Calculated properties

- ZrPd6Pt2 (Immm): DFT-PBEsol enthalpy of formation -0.46 eV atom⁻¹